With DFT (PBEsol), we obtain for tetragonal CuGeZr (space group I4/mmm, no. 139) a density of states N(E) averaged over approximately E_F ± 0.2 eV of 0.308 states/eV per atom, an isotropic shear modulus μ (Hill approximation) of 87.46 GPa, a VRH-averaged elastic modulus E of 218.8 GPa, an elastic constant C11 of 243.2 GPa, an elastic constant C12 of 116.3 GPa and an elastic constant C13 of 77.89 GPa.
Calculations on rhombohedral CuInSn (space group R-3m, no. 166) with vdW-DF3-opt1 yield a density of states N(E) averaged over approximately E_F ± 0.2 eV of 0.390 states/eV per atom.
Calculations on orthorhombic AgAuZr2 (space group Pmmm, no. 47) (in the Zr2AuZn lattice) with HISS+SOC yield a density of states N(E) averaged over approximately E_F ± 0.2 eV of 0.677 states/eV per atom and a mean magnitude of the group velocity on the Fermi surface of 5.972 10⁵ m/s.
Calculations on Ir5CuAl4 (space group P4/mmm) with SCAN yield a density of states N(E) averaged over approximately E_F ± 0.2 eV of 0.258 states/eV per atom.
Calculations on Ti3Ga5 (space group Pmmm) with r²SCAN+SOC yield a density of states N(E) averaged over approximately E_F ± 0.2 eV of 0.465 states/eV per atom.
Calculations on tetragonal AgAu2Mg2Y2Zn (space group P-4m2, no. 115) with rVV10 yield a density of states N(E) averaged over approximately E_F ± 0.2 eV of 0.637 states/eV per atom.
Calculations on tetragonal Ir2PdZn4 (space group I4/mmm, no. 139) with WC+SOC yield a density of states N(E) averaged over approximately E_F ± 0.2 eV of 0.239 states/eV per atom.
Calculations on cubic Fe4ScTi (space group F-43m, no. 216) with DFT (r2SCAN) (remark: doubtful) yield a density of states N(E) averaged over approximately E_F ± 0.2 eV of 0.390 states/eV per atom, a spin polarization around the Fermi energy of -14.93 % and a largest local spin magnetic moment μ_spin of 2.540 Bohr magnetons.
With DFT (LDA), we obtain for cubic NNi3Sn (space group Pm-3m, no. 221) (biaxially strained by +3% in the (111) plane) a density of states N(E) averaged over approximately E_F ± 0.2 eV of 0.783 states/eV per atom.
With hybrid DFT (HSE06), we obtain for tetragonal Ge2Mo5V (space group P-4m2, no. 115) (in the TiMo5Ge2 lattice) a density of states N(E) averaged over approximately E_F ± 0.2 eV of 0.406 states/eV per atom.
Calculations on tetragonal Pt2RuZn (space group I-4m2, no. 119) with WC yield a density of states N(E) averaged over approximately E_F ± 0.2 eV of 1.009 states/eV per atom and a mean magnitude of the group velocity on the Fermi surface of 2.021 10⁵ m/s.
With MS2, we obtain for tetragonal SiTi (space group P4/mmm, no. 123) (in the TiAl lattice) (remark: doubtful) a density of states N(E) averaged over approximately E_F ± 0.2 eV of 0.492 states/eV per atom.
With DFT (LDA), we obtain for A15 IrMo3 (-1% uniaxial strain parallel to [111]) a density of states N(E) averaged over approximately E_F ± 0.2 eV of 1.135 states/eV per atom.
With hybrid DFT (HSE06), we obtain for cubic PTi (space group Fm-3m, no. 225) a density of states N(E) averaged over approximately E_F ± 0.2 eV of 0.490 states/eV per atom and a mean magnitude of the group velocity on the Fermi surface of 6.848 10⁵ m/s.
Calculations on hexagonal InNb5 (space group P-62m, no. 189) with optB86b-vdW yield a density of states N(E) averaged over approximately E_F ± 0.2 eV of 1.309 states/eV per atom.
Calculations on tetragonal AlNbPtRu (space group I-4m2, no. 119) with hybrid DFT (HSE06) yield a density of states N(E) averaged over approximately E_F ± 0.2 eV of 0.138 states/eV per atom, an isotropic shear modulus μ (Hill approximation) of 86.59 GPa, a VRH-averaged elastic modulus E of 232.2 GPa, an elastic constant C11 of 304.6 GPa, an elastic constant C12 of 233.8 GPa and an elastic constant C13 of 178.5 GPa.
With DFT (r2SCAN), we obtain for tetragonal BaCuLaO4 (space group I4mm, no. 107) (+3% biaxial (001) strain at constant perpendicular cell length) a density of states N(E) averaged over approximately E_F ± 0.2 eV of 0.257 states/eV per atom, a strain energy per atom of 21.13 meV atom⁻¹ and a ⟨σ_∥⟩ (tension positive) of 7.484 GPa.
With DFT (LDA), we obtain for orthorhombic CoPtW (space group Imm2, no. 44) (-2% uniaxial strain parallel to [010]) a density of states N(E) averaged over approximately E_F ± 0.2 eV of 0.758 states/eV per atom, a mean magnitude of the group velocity on the Fermi surface of 4.008 10⁵ m/s, a strain energy per atom of 3.657 meV atom⁻¹ and a uniaxial stress σ (positive in tension) of -4.470 GPa.
With vdW-DF3-opt1, we obtain for rhombohedral C6Sr (space group R-3m, no. 166) a density of states N(E) averaged over approximately E_F ± 0.2 eV of 0.231 states/eV per atom.
With DFT (r2SCAN), we obtain for hexagonal PdSbSr (space group P-6m2, no. 187) (uniaxially strained by +3% along [1-100], zero transverse strain) a density of states N(E) averaged over approximately E_F ± 0.2 eV of 0.517 states/eV per atom, a mean magnitude of the group velocity on the Fermi surface of 5.959 10⁵ m/s and a uniaxial stress σ (positive in tension) of 3.555 GPa.
With DFT (PBEsol), we obtain for trigonal NbNi2TiZn2 (space group P-3m1, no. 164) a density of states N(E) averaged over approximately E_F ± 0.2 eV of 0.430 states/eV per atom, an isotropic shear modulus μ (Hill approximation) of 78.44 GPa, a VRH-averaged elastic modulus E of 204.2 GPa, an elastic constant C11 of 307.3 GPa, an elastic constant C12 of 127.5 GPa and an elastic constant C13 of 89.83 GPa.
Calculations on tetragonal AlCaGa2Mg (space group I-4m2, no. 119) with DFT (LDA) yield a density of states N(E) averaged over approximately E_F ± 0.2 eV of 0.254 states/eV per atom.
With OFR2, we obtain for trigonal Al2C2NbTi3 (space group P3m1, no. 156) a density of states N(E) averaged over approximately E_F ± 0.2 eV of 0.362 states/eV per atom.
With DFT (LDA), we obtain for Hf2PdAu (space group Fm-3m) a density of states N(E) averaged over approximately E_F ± 0.2 eV of 0.985 states/eV per atom and a mean magnitude of the group velocity on the Fermi surface of 4.393 10⁵ m/s.